First-principles data

PBE run on zinc-blende SiGe in F-43m, (110) surface, 7.9 Å film, hydrogen-capped finished: surface energy referenced to the bulk and molecular H2 = 0.213 J/m^2
r2SCAN run on (111) silicon-I surface, 18.9 Å film, hydrogen-capped (remark: doubtful: it includes the strain energy of another functional's geometry) finished: surface energy referenced to the bulk and molecular H2 = 0.129 J/m^2
PBEsol run on (0001) hexagonal-diamond germanium surface in P63/mmc, 13.4 Å film, hydrogen-capped finished: surface energy referenced to the bulk and molecular H2 = 0.303 J/m^2
SevenNet-l3i5 (machine-learned potential) run on (110) 3C-silicon carbide surface in F-43m, 6.2 Å film, hydrogen-capped finished: surface energy referenced to the bulk and molecular H2 = -0.152 J/m^2
optB88-vdW run on (11-20) SnSiGe2 surface in R3m, 4.1 Å film, hydrogen-capped (remark: doubtful: it includes the strain energy of another functional's geometry) finished: surface energy referenced to the bulk and molecular H2 = 0.340 J/m^2
PBE run on diamond (carbon), (110) slab, 11.4 Å film, hydrogen-capped finished: surface energy referenced to the bulk and molecular H2 = -0.815 J/m^2
PET-OMAD-S (machine-learned potential) run on (110) zinc-blende SnGe surface, 6.6 Å film, hydrogen-capped finished: surface energy referenced to the bulk and molecular H2 = 0.414 J/m^2
LDA run on (110) zinc-blende SiSn surface, 8.6 Å film, hydrogen-capped (remark: doubtful: the pseudopotential, basis or grid may have caused an error) finished: surface energy referenced to the bulk and molecular H2 = 0.140 J/m^2